Calculated properties

## clean (110) surface of NiAl, C atom (bonded to 2 C and N) of intact adsorbed aniline, 1.08 nm⁻² coverage
r²SCAN ΔSCF on r²SCAN+rVV10 geometries results
remark: not checked against measurements
core-level C 1s binding-energy shift (relative to C bonded to N and 2 C in gaseous aniline, after adding the adsorbate-free surface's work function): -0.64 eV
initial-state part of the C 1s shift (relative to C bonded to N and 2 C in gaseous aniline, after adding the adsorbate-free surface's work function): 1.62 eV
final-state (screening) part of the C 1s shift (relative to C bonded to N and 2 C in gaseous aniline, after adding the adsorbate-free surface's work function): -2.26 eV

## amorphous In-Ga-Zn oxide (In:Ga:Zn = 2:1:1), interstitial H (charge 0; as H on metal; nearest metals In at 1.9 Å, Ga at 2.5 Å, In at 3.0 Å, Zn at 3.2 Å and In at 3.3 Å)
HSE06 on r²SCAN geometries results
remark: not checked against measurements; a learned potential made the glass; the structure isn't a minimum in HSE06; this form is never the stable one in HSE06
rms EPR linewidth ΔB$_{rms}$ (whole pattern, In, Ga and H hyperfine structure): 75.3 mT
standard deviation σ of the entire In, Ga and H hyperfine pattern in ESR after removing the nucleus with the largest contribution: 18.3 mT
normalized participation ratio of the spin density (~170-atom cell): 0.036

## wurtzite InN (P6$_{3}$mc, hexagonal), B at the In position
r2SCAN results
remark: this charge state isn't settled
d$_{min}$(B–N), q = +4: 1.46 Å
off-center distance of the B dopant, charge state +4: 0.71 Å
d$_{min}$(B–N), q = +1: 1.52 Å
off-center distance of the B dopant, charge state +1: 0.58 Å

## polar Pca2₁ phase of Hf$_{0.5}$Zr$_{0.5}$O$_{2}$ with 9.38 cat.% Ce, 0 GPa, Zr$_{15}$Hf$_{14}$Ce$_{3}$O$_{64}$ quasirandom supercell, single configuration
r²SCAN+rVV10 results
volumetric mass density: 8.046 g/cm^3
effective frequency of the polar phonons: 295 1/cm